Computed values

monoclinic P21/c HfO2 with 3.12% cation-site Ba doping and 1.56% of O sites vacant for charge compensation, no applied stress, one SQS realization with cell contents Hf31BaO63
functional: PBEsol
remark: not checked against measurements
min(a_pc, b_pc, c_pc): 5.100 angstrom
intermediate-length cell edge in the pseudocubic setting: 5.202 angstrom
largest pseudocubic lattice parameter: 5.279 angstrom